Computed values

tetragonal Ge1 O5 Sr3 [I4/mcm], B atom occupying a Ge lattice site (B_Ge), 1-in-4 replacement by HSE06 hybrid DFT (remark: doubtful: it includes the strain energy of another functional's geometry) → substitutional energy 0.69 eV
InGa4NAs4 [R3m] by HISS (remark: doubtful: the gap is so narrow that the bands may be inverted) → me* 0.05 m0
CmPt2 [Fd-3m], neutral Pt-on-Cm antisite, 24-atom cell by v2-sregTM → density of states within about 0.4 eV of the Fermi energy 0.562 states/eV per atom, near-EF spin polarization 2.15 %, total spin moment per cell 48.82 μB, maximum local spin moment 6.654 μB
La2FeAlO6 [I4/m], (100) surface, 5.4 Å film by WC (remark: not the ground state; doubtful: it includes the strain energy of another functional's geometry) → surface energy γ 1.18 J m⁻²
tetragonal Nb1 Zn5 Zr4 [P4/mmm] by r2SCAN meta-GGA → density of states within about 0.4 eV of the Fermi energy 0.544 states/eV per atom
hexagonal Al3 Nb2 Rh1(10-10) surface [P63/mmc], slab thickness = 4.5 Å by r2SCAN meta-GGA → nearest-neighbor distance averaged over all atoms 2.514 Å, slab thickness d between the centres of the outermost atoms 2.972 Å, minimum nearest-neighbour distance 2.469 Å
orthorhombic Pd1 Sn1 Zr1(010) surface [Pnma], slab thickness = 6.8 Å by r2SCAN meta-GGA → calculated band gap Eg 0.00 eV
tetragonal Pd1 Si3 Sr1 [I4mm], Ge atom occupying a Si lattice site (Ge_Si) (5-fold site), 1-in-27 replacement by r2SCAN meta-GGA → cell length a 4.307 Å, average distance from the impurity site to the 5 nearest atoms 2.627 Å, atomic volume change ΔΩ/Ω0 0.457 %
tetragonal Ba1 Ca1 Pt1(100) surface [P4/nmm], slab thickness = 9.4 Å by HSE06 hybrid DFT → work function φ 2.50 eV
La2Co4Ge3P [P4mm] by r2SCAN meta-GGA → density of states within about 0.4 eV of the Fermi energy 0.648 states/eV per atom, near-EF spin polarization 5.60 %, maximum local spin moment 0.993 μB
rhombohedral Al1 Sc1 Te3 [R-3] by SevenNet-l3i5 (machine-learned potential) → compression modulus 35 GPa
orthorhombic Ca1 Ga1 Si1 Sr1 [Amm2], Sc atom occupying a Ca lattice site (Sc_Ca), 1-in-7 replacement by vdW-DF2 → density of states within about 0.4 eV of the Fermi energy 0.426 states/eV per atom
ZrTiPd2 [P4/mmm], (110) surface, 13.0 Å film by DFT (PBEsol) → work function φ 3.92 eV
orthorhombic strontium orthostannate (Sr2SnO4) [Cmce], Nb atom occupying a Sn lattice site (Nb_Sn), 1-in-4 replacement by r2SCAN meta-GGA → total spin moment per cell 1 μB
orthorhombic Al3 Cu2 Ni1 Sc1 Y2 [Amm2], Cd atom occupying a Cu lattice site (Cd_Cu), 1-in-8 replacement by r2SCAN meta-GGA → substitutional energy 0.34 eV
trigonal Mg1 O3 Zn2(10-10) surface [P-3m1], slab thickness = 10.4 Å by r2SCAN+D3(BJ)-ATM → ionisation energy 5.28 eV